Simulation summary

With DD-PBE0 on HSE06 geometries, we obtain for Al on Si's site next to Au on Si's site in diamond cubic Si (space group Fd-3m) (charge -1, spin 1/2, about Cs symmetry, nucleus: Si with 3 Si at 2.32 to 2.37 Å and 1 Au at 2.40 Å, with the most spin, mean of 2 alike) (remark: the isotropic part lacks core polarization) an isotropic ²⁹Si hyperfine coupling a of -77.0 MHz and an axial ²⁹Si hyperfine coupling b (A∥ = a + 2b) of -20.3 MHz.